Calculated properties

- SiH<sub>2</sub>ClCH<sub>2</sub>CH<sub>3</sub> + Zn(C<sub>2</sub>H<sub>5</sub>)<sub>2</sub> → SiH<sub>2</sub>(CH<sub>2</sub>CH<sub>3</sub>)<sub>2</sub> + Zn(C<sub>2</sub>H<sub>5</sub>)Cl (gas-phase ligand exchange): ωB97X-D3(BJ) R_Si–Cl (reacting bond in reactant 1) 2.06 Å, Si-Cl Mayer BO (reacting bond, reactant 1) 1.11, Hirshfeld charge of Si in the first reactant 0.34 e, length of the reacting Zn–C bond in the second reactant 1.96 Å, Mayer bond order in reactant 2 of the Zn–C bond involved in the reaction 0.97, Hirshfeld charge on Zn in the second reactant 0.48 e
- the transition state of the gas-phase ligand exchange ReCl5 + SiH2I2 → ReCl4I + SiH2ClI, triplet path: ωB97X-V Si-Cl distance (forming bond) 2.33 Å, Mayer bond order of the incipient Si···Cl bond 0.68